Simulation summary

We ran r2SCAN+rVV10 on Ru/Ir(111) (single Ru adatom, 0.25 ML C) (remark: the added element's arrangement is assumed) and found that its distance to the closest C atom at the energetically most favorable site is 1.88 Å, its vertical adatom height in the most favourable adsorption site, referenced to the clean surface's outermost atom is 1.08 Å, its Bader charge q in the most favorable site is 0.57 e and its adatom local spin magnetic moment, magnitude, by Hirshfeld analysis at the energetically most favourable site is 0.00 Bohr magnetons.
We ran r2SCAN+rVV10 on a single Mo adatom on 1.5%-biaxially-tensile-strained graphene (remark: functionals disagree on its spin) and found that its minimum adatom–C distance at the TS of the lowest-barrier hop is 2.51 Å, its height above the topmost atom of the clean surface at the saddle point of the lowest-barrier hop is 2.45 Å, its Bader charge at the saddle point for the most favorable hop is 0.34 e and its magnitude of the adatom's Hirshfeld magnetic moment (spin only) at the easiest hop's transition state is 5.20 Bohr magnetons.